| formula | space group | system | method | result |
|---|---|---|---|---|
| HfZrSi2O8 | Pmmm | keeping the HfZrGe2O8 lattice | DFT-PBE | mean distance to the nearest neighbour 1.962 Å; mean distance from the Si site to its 6 nearest neighbours 1.971 Å |
| BaSrRu2O6 | P4/mmm | (001) biaxial strain, ε_∥ = -4.5%, ε_⊥ = 0 | DFT-PBE | mean distance to the nearest neighbour 2.092 Å; shortest distance from Sr to its first shell of neighbours 2.708 Å; longest distance from Sr to its first shell of neighbours 2.717 Å |